Calculated properties

a Si dangling bond (backed by three C) near the interface of SiO2 on 4H-SiC(11-20) (0.8 Å into the 4H-SiC from interface 1, total charge 0, reaction: Si-H + H2O → Si-OH + H2) was studied in r²SCAN+rVV10 (remark: one path at one site in one model; more than one step, with one saddle converged; the reactants have a lower arrangement; not checked against measurements), where its activation barrier in the forward direction equals 1.59 eV.
Within r2SCAN, interstitial Zr at the Lomer edge dislocation in Si (Fd-3m) (Burgers vector 1/2⟨110⟩, line along ⟨110⟩, glide plane (001), core structure: 5/7 ring, one defect per 15.4 Å of line) (remark: not checked against measurements; the crystal between the cell's cores is strongly sheared) is found to have a +1/0 charge-state transition energy in the bulk crystal, away from the dislocation, referenced to the bulk valence band edge of 0.64 eV and a 0/-1 charge-state transition energy in the bulk crystal, away from the dislocation, referenced to the bulk valence band edge of 0.70 eV.
Sn_In substitutional defect at a 30° Shockley partial with P core in InP (#216) (Burgers vector 1/6⟨112⟩, line along ⟨110⟩, glide plane (111), core structure: glide set, with its core atoms paired along the line, one defect per 16.7 Å of line) was studied in r2SCAN (remark: not checked against measurements; includes the potential of a charged line, which depends on the cell), where its (+1/-1) transition level above the bulk valence band maximum for the defect at the dislocation core equals 0.74 eV.
Within PBEsol on HSE06 geometries, a tungsten–nitrogen defect pair (W_In–N_O) in ZnGaInO4 (#10) (Ga and Zn ordered in rows, charge +1, spin 1/2, on the In site with 6 O at a mean 2.19 Å and the O site with 1 Ga and 3 In at a mean 2.15 Å, about Cs symmetry, nucleus: W with 1 N at 1.80 Å and 5 O at 2.02 to 2.33 Å, part of the defect and with the most spin) (remark: transition-metal guests' couplings missed their lab check; sensitive to the k-mesh; much of the isotropic part may be the PAW potential's error; the PAW potential made test molecules' isotropic parts too large; rough, as it's sensitive to the k-mesh; the orbital term is left out, and may be large; the isotropic part lacks core polarization) is found to have a ¹⁸³W isotropic hyperfine coupling constant of 21.3 MHz.
Within r²SCAN on HSE06 geometries, a calcium–beryllium defect pair (Ca_Ga–Be_Ga) in GaN (charge state -1, total spin 1/2, approximate point group C1) is found to have a sum of Be atomic spin populations of -0.01 electrons, a sum of Ca atomic spin populations of 0.04 electrons, a sum of Ga atomic spin populations of -0.01 electrons and a sum of N atomic spin populations of 0.97 electrons.
Within HSE06, Bi on Zn's site in MgZnO2 (Pmc21) (an ordered alloy, with the pure elements as reservoirs) (remark: not checked against measurements) is found to have a formation energy ΔE_f with the Fermi level at the center of the bandgap of 2.10 eV, a favoured charge state with the Fermi energy at the middle of the band gap of 1 e, a ΔE_f(q = +3) with the Fermi energy at the VBM of -0.94 eV, a ΔE_f(q = +2) with the Fermi energy at the VBM of -0.59 eV and a ΔE_f(q = +1) with the Fermi energy at the VBM of 0.16 eV.
the reaction HI* → H* + I* on Ru(0001) precovered with 1.3 hfac per nm² (1.59 nm² cell, hfac: hexafluoroacetylacetonate) was studied in rev-vdW-DF2 (remark: the saddle is mainly another motion than the bond's breaking), where its breaking I-H bond distance at the TS equals 1.71 angstrom, its ν‡ (magnitude of the imaginary frequency, fixed slab) equals 444 cm-1, its net Bader charge on the adsorbate in the activated complex equals 0.22 e and its change in forward activation energy on including zero-point energy equals -0.03 eV.
Within a mean-field microkinetic model on rev-vdW-DF2 (worse than guessing on published processes), thermal ALD of Ni on Ni(111) from Ni(CH2CHCH2)2, then NH3 (doses: 10 Pa for 2 s then 100 Pa for 10 s, with 5 s purges) (remark: this model missed its lab check; the model has no sink for the precursor's carbon, so any that stays limits growth; saturation is unsure, as dense layers rebuild the surface; no growth of Ni, with solid C favoured; that may be false, as this functional puts deposition too far uphill) is found to have a net Ni growth per cycle at 100 °C of 0.00 atoms/nm² and a net Ni growth per cycle at 200 °C of 0.095 atoms/nm².